[HSE06] Ca2CdAsBi in Cmc2_1, (100) face, 4.5 Å thick film: average nearest-neighbor distance = 2.823 Å, film thickness measured between the outermost atomic centers = 2.901 Å, shortest interatomic distance = 2.725 Å
[r²SCAN] Pt2NiSi4 in R-3m, (10-11) face, 9.7 Å thick film: average nearest-neighbor distance = 2.346 Å, film thickness measured between the outermost atomic centers = 8.081 Å, shortest interatomic distance = 2.259 Å
[HSE06+D3] Hf2S3Se in Pm, sheet, 1 layer: average nearest-neighbor distance = 2.551 Å, distance between the outermost atomic planes = 3.103 Å, lattice parameter a = 3.651 Å, length of lattice vector b = 12.64 Å
[PBEsol] MgYAuCu, slab model of the (110) surface, ca. 7 Å thick, outermost gold exchanged for palladium: average nearest-neighbor distance = 2.783 Å, distance between the outermost atomic planes = 4.853 Å, distance from a substituent to the closest unsubstituted atom of the slab = 2.710 Å
[HSE06] Ag2HgGeS2Se2 in Fmm2, (110) face, 11.5 Å thick film: average nearest-neighbor distance = 2.355 Å, film thickness measured between the outermost atomic centers = 12.29 Å, shortest interatomic distance = 2.162 Å
[HSE06] HfSn2GeO8 in Cmmm, (010) face, 10.0 Å thick film: average nearest-neighbor distance = 1.927 Å, film thickness measured between the outermost atomic centers = 9.300 Å, shortest interatomic distance = 1.799 Å
[r²SCAN] NbAu2Zn3 in P4/mmm, (101) surface, 5.5 Å film: average nearest-neighbor distance = 2.579 Å, film thickness measured between the outermost atomic centers = 4.573 Å, shortest interatomic distance = 2.489 Å
[PBEsol] Ta5Co in C2/m, (100) face, 19.2 Å thick film: average nearest-neighbor distance = 2.685 Å, film thickness measured between the outermost atomic centers = 17.31 Å, shortest interatomic distance = 2.561 Å
[PBEsol] Au2In in Cmc2_1, (100) face, 4.4 Å thick film (remark: doubtful: the cells may differ in a second way, such as a distortion that only some of them made, so their differences needn't come from the stated change): average nearest-neighbor distance = 2.780 Å, film thickness measured between the outermost atomic centers = 3.450 Å, shortest interatomic distance = 2.761 Å
[r²SCAN] AuCu2SiS4 in I-42m, (100) face, 13.4 Å thick film: average nearest-neighbor distance = 2.189 Å, film thickness measured between the outermost atomic centers = 13.56 Å, shortest interatomic distance = 2.073 Å
[r²SCAN] BaFeTeO6 in P312, (11-20) surface, 10.2 Å film: average nearest-neighbor distance = 1.930 Å, film thickness measured between the outermost atomic centers = 10.16 Å, shortest interatomic distance = 1.658 Å
[r²SCAN] Ag2CdGeS4 in I-42m, (100) face, 5.6 Å thick film: average nearest-neighbor distance = 2.290 Å, film thickness measured between the outermost atomic centers = 5.423 Å, shortest interatomic distance = 2.137 Å
[r²SCAN] rock-salt PbTe in Fm-3m, (110) surface, 11.4 Å film: average nearest-neighbor distance = 3.151 Å, film thickness measured between the outermost atomic centers = 9.204 Å, shortest interatomic distance = 3.094 Å
[r2SCAN+D3(BJ)] HfTaSe2Te2 in C2/m, 2D form, 1L: average nearest-neighbor distance = 2.682 Å, distance between the outermost atomic planes = 3.400 Å, lattice parameter a = 3.713 Å, length of lattice vector b = 6.449 Å
[PBEsol] hcp Co, (0001) face, 13.9 Å thick film: average nearest-neighbor distance = 2.405 Å, film thickness measured between the outermost atomic centers = 11.81 Å, shortest interatomic distance = 2.390 Å
[HSE06] GaAlAsSb in Pmm2, (010) face, 10.5 Å thick film: average nearest-neighbor distance = 2.524 Å, film thickness measured between the outermost atomic centers = 9.121 Å, shortest interatomic distance = 2.425 Å
[PBEsol] Pt2GeSi in Pmma, (100) face, 9.8 Å thick film: average nearest-neighbor distance = 2.451 Å, film thickness measured between the outermost atomic centers = 7.657 Å, shortest interatomic distance = 2.406 Å
[PBEsol] Ca3WN3 in P6_3/m, (0001) face, 12.5 Å thick film: average nearest-neighbor distance = 2.073 Å, film thickness measured between the outermost atomic centers = 10.25 Å, shortest interatomic distance = 1.854 Å
[HSE06] CsK2AsO4 in I-42m, (100) surface, 12.7 Å film: average nearest-neighbor distance = 2.086 Å, film thickness measured between the outermost atomic centers = 10.99 Å, shortest interatomic distance = 1.677 Å
[r²SCAN] HfNb2Sn in P2_1/m, (010) face, 5.4 Å thick film: average nearest-neighbor distance = 2.794 Å, film thickness measured between the outermost atomic centers = 4.415 Å, shortest interatomic distance = 2.697 Å
[HSE06] Fr2Na3Br5 in C2/m, (010) surface, 7.0 Å film: average nearest-neighbor distance = 2.954 Å, film thickness measured between the outermost atomic centers = 5.017 Å, shortest interatomic distance = 2.739 Å
[r²SCAN] Ba6IrPt in R-3, (11-20) face, 11.4 Å thick film: average nearest-neighbor distance = 2.983 Å, film thickness measured between the outermost atomic centers = 10.37 Å, shortest interatomic distance = 2.770 Å
[r²SCAN] Ca4RhAg3 in R-3m, (10-10) surface, 7.3 Å film: average nearest-neighbor distance = 2.915 Å, film thickness measured between the outermost atomic centers = 6.351 Å, shortest interatomic distance = 2.686 Å
[r²SCAN] YNiAl4Ge2 in R-3m, (11-20) surface, 4.1 Å film: average nearest-neighbor distance = 2.445 Å, film thickness measured between the outermost atomic centers = 2.559 Å, shortest interatomic distance = 2.309 Å